DFT results

When the metathesis reaction Sn(CH3)4 + SiCl(CH3)3 → Sn(CH3)3Cl + Si(CH3)4 in the gas phase is calculated with ωB97X-D3(BJ), the Sn-C distance (reacting bond in the first reactant) is 2.14 Å, the Sn-C Mayer bond order (reacting bond in the first reactant) is 1.02, the Hirshfeld charge on the Sn in the first reactant is 0.52 e, the Si-Cl distance (reacting bond in the second reactant) is 2.08 Å, the Si-Cl Mayer bond order (reacting bond in the second reactant) is 1.09 and the Hirshfeld charge on the Si in the second reactant is 0.39 e.

When the gas-phase SnH2(CH3)2···AlH3 adduct formed prior to ligand exchange to SnH3(CH3) and AlH2(CH3) (spin singlet) is calculated with ωB97X-D3(BJ), the Sn-C distance (bond that the reaction breaks) is 2.12 Å, the Sn-C Mayer bond order (bond that the reaction breaks) is 1.08, the Al-H distance (bond that the reaction breaks) is 1.60 Å, the Al-H Mayer bond order (bond that the reaction breaks) is 0.89, the Sn-H distance (bond that the reaction forms) is 2.92 Å and the Sn-H Mayer bond order (bond that the reaction forms) is 0.05.

When the protonolysis reaction Sn(CH3)4(g) + CH3SH(g) → Sn(CH3S)(CH3)3(g) + CH4(g) is calculated with ωB97X-D3(BJ), the Sn-C distance (reacting bond in the first reactant) is 2.14 Å, the Sn-C Mayer bond order (reacting bond in the first reactant) is 1.02, the Hirshfeld charge on the Sn in the first reactant is 0.52 e, the H-S distance (reacting bond in the second reactant) is 1.34 Å and the H-S Mayer bond order (reacting bond in the second reactant) is 0.98.

We ran ωB97X-D3(BJ) on the TS of the protolysis Sn(CH3)2(OH)2(g) + H2O(g) → Sn(CH3)(OH)3(g) + CH4(g) (on the singlet potential energy surface) and found that its Sn-C distance (breaking bond) is 2.42 Å, its Sn-C Mayer bond order (breaking bond) is 0.56, its H-O distance (breaking bond) is 1.27 Å, its H-O Mayer bond order (breaking bond) is 0.41, its Sn-O distance (forming bond) is 2.15 Å and its Sn-O Mayer bond order (forming bond) is 0.56.